Computed values

HSE06 on r2SCAN geometries run on am-In2O3, O atom (bonded to 3 In; to 4 In without the defect; 3.21 Å from the defect) at an O vacancy (charge +2; the missing O was bonded to 4 In; nearest metals In at 2.2 Å, In at 2.5 Å, In at 2.9 Å, In at 3.0 Å and In at 3.6 Å) (remark: such values missed their lab check; a learned potential made the glass) finished: oxygen-17 quadrupolar coupling C_Q = 3.82 MHz
RPBE//rev-vdW-DF2 run on elementary step BI3* → BI2* + I* on B-covered Mo(110) with 23.2 preadsorbed B atoms per nm², slab cell with a surface area of 1.12 nm² (remark: an adsorbed state may be short-lived) finished: activation barrier relative to the adsorbed reactant = 0.06 eV
r2SCAN+rVV10 run on single Rh atom on free-standing monolayer 1H-MoS2 with a V_MoS6 vacancy complex (one Mo and its six S neighbours missing) (remark: not checked against measurements; the empty opening is metastable; the atom falls into the opening, which then holds it; leaving the opening costs more) finished: Eb for penetration through the sheet, from the landing site = 0.00 eV
PBEsol ΔSCF on r2SCAN+rVV10 geometries run on hydroxylated m-HfO2(-111) slab with 2.3 singly coordinated and 2.3 bridge-bonded OH groups per nm² of surface, N atom (bonded to C and N, and to Hf of the surface) of intact adsorbed 1,2,4-triazole, coverage = 0.76/nm2 (remark: its lab check passed, but had no case like this) finished: N 1s binding energy (referenced to the vacuum level of the adsorbate-free surface, calibrated to one measured line) = 405.49 eV
HSE06 (partly with r2SCAN force constants) + T-matrix and Boltzmann transport run on ZnInGaO4 (R3m), Ti on Zn's site, ordered model, charge +2, no free-carrier scattering, 1e20 defects/cm³ (remark: the same calculation in r2SCAN missed its lab check on dopants that give free carriers; the real, disordered material conducts heat much less well) finished: average phonon-defect scattering rate at 0.5 THz due to the mass difference only = 0.00034 ns⁻¹, average phonon-defect scattering rate at 1 THz due to the mass difference only = 0.0057 ns⁻¹, average phonon-defect scattering rate at 1.5 THz due to the mass difference only = 0.031 ns⁻¹, average phonon-defect scattering rate at 2 THz due to the mass difference only = 0.11 ns⁻¹, average phonon-defect scattering rate at 3 THz due to the mass difference only = 1.5 ns⁻¹, average phonon-defect scattering rate at 4 THz due to the mass difference only = 5.8 ns⁻¹
transition-state theory on HSE06-D3(BJ)//r2SCAN+rVV10 with a CCSD(T) cluster correction run on hydroxylated (101) face of α-cristobalite (SiO2) bearing 4.9 Q³ silanols per nm², etch step (*O)3SiH + H2O(g) → (*O)3Si(OH) + H2(g) (H2O replacing H), A_cell = 1.63 nm² (remark: r2SCAN+rVV10 missed its lab check on barriers) finished: log10 of the rate of passage through the TS in s⁻¹ per free site from the gas-phase reactant at 1 Torr and 250 °C = -11.6, log10 of the rate of passage through the TS in s⁻¹ per free site from the gas-phase reactant at 1 Torr and 600 °C = -6.2, log base 10 of the per-second reaction rate constant of the adsorbed species at 25 °C = -21.9, log base 10 of the per-second reaction rate constant of the adsorbed species at 250 °C = -7.2, log base 10 of the per-second reaction rate constant of the adsorbed species at 600 °C = 0.6
rev-vdW-DF2 run on subsurface C interstitial at the Si-terminated CoSi2(111) surface, 2.0 C atoms/nm², lowest-energy site within 2.58 Å below the surface finished: ν_min(C) (lowest of 3 modes, fixed host) = 314 cm^-1, frequency ν of the second stiffest of the three localized C modes with the host held fixed = 540 cm^-1, highest of three vibrational eigenfrequencies with only the C atom free to move = 806 cm^-1
PW6B95-D3(BJ)//ωB97X-D3(BJ) run on ligand-exchange reaction Ni(tmeda)Cl2(g) + SiH2Cl2(g) → NiH(tmeda)Cl(g) + SiHCl3(g), tmeda: tetramethylethylenediamine (remark: not checked against measurements; a ground state's spin is unsure) finished: reaction enthalpy ΔHr (298 K) = 77.9 kJ/mol